Compound; Space group; Case; Functional; Remark; Result
AuC2Nb4Sn; C2/m; -; r2SCAN meta-GGA; -; volume 15 Å3/atom
SSeTe6Zn8; Pmm2; neutral zinc vacancy (V_Zn) (next to 1 S, 1 Se and 2 Te), 32-atom cell; r2SCAN meta-GGA; -; "calculated largest E_g near the Fermi energy 1.776 eV; calculated HOMO-LUMO energy gap ΔE_HL 0.000 eV"
Cr9Ta4; R-3m; neutral tantalum vacancy (V_Ta) (16-fold site), 52-atom cell, Cr-rich; OFR2; doubtful: it includes the strain energy of another functional's geometry; energy of formation 5.0 eV
Nb5Te4; I4/m; Cd substituting for Nb (12-fold site), 1 in 15; optB88-vdW; -; near-Fermi-level density of states (DOS, window half-width ≈ 0.4 eV) 0.693 states/eV per atom
Al3InSb4; P-4m2; substitutional tin impurity at the antimony site (Sn_Sb) (next to 4 Al), 1 in 16; r²SCAN+rVV10; -; "calculated largest E_g near the Fermi energy 1.063 eV; calculated HOMO-LUMO energy gap ΔE_HL 0.000 eV"
Al10CuMo; P-1; neutral interstitial boron (B_i), 36-atom cell, from the pure elements; SevenNet-0 (machine-learned potential); -; energy of formation 0.7 eV
Zr2BN; Cmcm; (001) surface, 12.7 Å film; MACE-MPA-0 (machine-learned potential); -; surface formation energy 2.4 J m⁻²
gallium orthoniobate(110) surface; I41md; 4.6 Å film; SevenNet-l3i5 (machine-learned potential); -; surface formation energy 0.7 J m⁻²
Al8Pt7Ru; Pm-3m; -; GGA-PBEsol; -; E_form -0.9 eV/atom
Pt4Sc2Zn3; C2/m; -; r2SCAN meta-GGA; -; average distance from Pt to its 12 nearest neighbors 2.812 angstrom
CaGa4; C2/m; (010) surface, 9.1 Å film; r2SCAN meta-GGA; -; surface formation energy 0.9 J m⁻²
Ga2Al3As3Sb2; I-4m2; (100) surface, 8.3 Å film; GAM; -; calculated energy band gap 0.9 eV
LiO6RuSr2; I4/m; -; r2SCAN meta-GGA; -; "length of lattice vector a 5.478 angstrom; unit-cell parameter c 7.930 angstrom; crystallographic density D_x 5.292 g/cm³; mean nearest-neighbour distance 2.037 angstrom; shortest interatomic distance d_min 1.872 angstrom"
perovskite calcium titanium trioxide; Pnma; substitutional scandium impurity at the titanium site (Sc_Ti), 1 in 8; r2SCAN meta-GGA; -; "length of lattice vector a 5.489 angstrom; length of lattice vector b 7.673 angstrom; unit-cell parameter c 5.382 angstrom; ⟨d⟩ from the doped site to its 6 NNs 2.064 angstrom; relative change in volume per atom 1.723 %"
B3NbSc(001) surface; Cmcm; 6.2 Å film; r2SCAN meta-GGA; -; "mean nearest-neighbour distance 1.995 angstrom; slab thickness between the outermost nuclei 5.001 angstrom; shortest interatomic distance d_min 1.680 angstrom"
MoS3Te9W5; P3; close pair; HSE06 hybrid DFT; doubtful: it includes the strain energy of another functional's geometry; pair interaction energy (negative = attractive) 0.012 eV